At the DFT-PBE level, potassium ferrate(V) (K₃FeO₄) (#121) shows a mass per unit volume of 2.38 g/cm3, a decomposition energy (negative if stable) of 21 meV atom⁻¹ and a crystal binding energy relative to isolated atoms of 3.91 eV/atom. At the r²SCAN+rVV10 level, rubidium tribromide (RbBr₃) (#62) shows a mass per unit volume of 3.97 g/cm3, a decomposition energy (negative if stable) of -47 meV atom⁻¹ and a crystal binding energy relative to isolated atoms of 2.38 eV/atom. At the r²SCAN+U level, Fe₂O(AsO₄) (#15) shows a mass per unit volume of 4.59 g/cm3. At the r²SCAN+rVV10 level, Na3CuF4 (Cm) shows a mass per unit volume of 3.45 g/cm3, a decomposition energy (negative if stable) of 81 meV atom⁻¹ and a crystal binding energy relative to isolated atoms of 3.90 eV/atom. At the DFT (r2SCAN) level, AgLuS₂ (#109) shows a mass per unit volume of 6.85 g/cm3, a decomposition energy (negative if stable) of 22 meV atom⁻¹ and a crystal binding energy relative to isolated atoms of 4.77 eV/atom. At the r²SCAN+U level, Sr₃Fe₂O₄Cl₂ (#139) shows a mass per unit volume of 4.62 g/cm3 and a decomposition energy (negative if stable) of 41 meV atom⁻¹. At the r²SCAN+rVV10 level, AgScVSe4 (Imma) shows a mass per unit volume of 5.38 g/cm3, a decomposition energy (negative if stable) of 65 meV atom⁻¹, a crystal binding energy relative to isolated atoms of 4.34 eV/atom and a total DOS at the Fermi energy of 0.38 per eV per atom. According to r²SCAN+rVV10, BaPb₂(PF₆)F₅ (#2) has a mass per unit volume of 6.26 g/cm3 and a crystal binding energy relative to isolated atoms of 4.53 eV/atom. At the DFT (r2SCAN) level, CeIr₂Sn₂ (#129) shows a mass per unit volume of 11.71 g/cm3, a crystal binding energy relative to isolated atoms of 5.58 eV/atom and a total DOS at the Fermi energy of 0.56 per eV per atom. According to DFT (r2SCAN), BaV₃Sb₅ (#65) has a mass per unit volume of 6.31 g/cm3, a crystal binding energy relative to isolated atoms of 3.61 eV/atom and a total DOS at the Fermi energy of 0.32 per eV per atom. At the DFT (r2SCAN) level, potassium tetrafluorozincate (K₂ZnF₄) (#139) shows a mass per unit volume of 3.41 g/cm3, a decomposition energy (negative if stable) of -5 meV atom⁻¹ and a crystal binding energy relative to isolated atoms of 3.83 eV/atom. At the DFT-PBE level, Mn₃O₂S (#9) shows a mass per unit volume of 4.33 g/cm3 and a crystal binding energy relative to isolated atoms of 4.62 eV/atom. At the PBE+U level, MnCrO4 (Cmcm) shows a mass per unit volume of 3.48 g/cm3. At the DFT (r2SCAN) level, LiMgAgC₄ (#8) shows a mass per unit volume of 2.82 g/cm3 and a crystal binding energy relative to isolated atoms of 4.87 eV/atom. According to r²SCAN+rVV10, LiHgCl3 (I-4m2) has a mass per unit volume of 4.39 g/cm3, a decomposition energy (negative if stable) of 50 meV atom⁻¹ and a crystal binding energy relative to isolated atoms of 2.57 eV/atom. According to r²SCAN+U, Ba₅Cr₅O₁₄ (#164) has a mass per unit volume of 5.71 g/cm3.